First-principles data

ZnCdHg6S4Te2Se2 [Cm, No. 8]; N12; energy of mixing from CdHg3S2TeSe and ZnHg3S2TeSe in the Imm2 structure 0.550 meV/atom